[r2SCAN+rVV10] free-standing HfO2 slab (parent phase: polar orthorhombic Pca21, orientation: (001), cation layers: 6), ε_biaxial = -1.5%, bare slab, polar axis ∥ [001], +/− faces defined by as-cut P (remark: this method missed its lab check; the film left that phase as it relaxed, and what it became depends on the search): relaxation of the metal-layer spacing d_1,2 compared with the bulk crystal (first layer on the positive side of the polarization) = 5.2 %, relaxation of the metal-layer spacing d_2,3 compared with the bulk crystal (first layer on the positive side of the polarization) = 4.9 %, relaxation of the metal-layer spacing d_3,4 compared with the bulk crystal (first layer on the positive side of the polarization) = 4.6 %, relaxation of the metal-layer spacing d_4,5 compared with the bulk crystal (first layer on the positive side of the polarization) = 4.9 %, relaxation of the metal-layer spacing d_5,6 compared with the bulk crystal (first layer on the positive side of the polarization) = 5.2 %
[r2SCAN+rVV10] slab model of the tetragonal Hf0.5Zr0.5O2 (110) surface (P42/nmc, free-standing, 12 cation layers), clean slab, Hf and Zr on alternating planes, indexed to a 3.6 × 3.6 × 5.2 Å bulk cell (remark: this method missed its lab check; it may have no barrier to the lower form; only metastable): interlayer relaxation between cation layers 1 and 2 relative to the bulk (numbered from the surface with the higher vacuum level) = 7.0 %, interlayer relaxation between cation layers 2 and 3 relative to the bulk (numbered from the surface with the higher vacuum level) = 1.7 %, interlayer relaxation between cation layers 3 and 4 relative to the bulk (numbered from the surface with the higher vacuum level) = 1.0 %, interlayer relaxation between cation layers 4 and 5 relative to the bulk (numbered from the surface with the higher vacuum level) = 0.6 %, interlayer relaxation between cation layers 5 and 6 relative to the bulk (numbered from the surface with the higher vacuum level) = 0.3 %, interlayer relaxation between cation layers 6 and 7 relative to the bulk (numbered from the surface with the higher vacuum level) = 0.1 %
[r2SCAN+rVV10] slab model of the tetragonal ZrO2 (001) surface (P42/nmc, free-standing, 6 cation layers), top and bottom surfaces each with 1 NH3 added per 26 Å², Miller indices of the 3.6 × 3.6 × 5.2 Å cell (remark: not checked against measurements; the film left that phase as it relaxed, and what it became depends on the search; sensitive to the arrangement of H): interlayer relaxation between cation layers 1 and 2 relative to the bulk (numbered from the surface with the higher vacuum level) = 1.3 %, interlayer relaxation between cation layers 2 and 3 relative to the bulk (numbered from the surface with the higher vacuum level) = 1.6 %, interlayer relaxation between cation layers 3 and 4 relative to the bulk (numbered from the surface with the higher vacuum level) = 1.5 %, interlayer relaxation between cation layers 4 and 5 relative to the bulk (numbered from the surface with the higher vacuum level) = 1.6 %, interlayer relaxation between cation layers 5 and 6 relative to the bulk (numbered from the surface with the higher vacuum level) = 1.0 %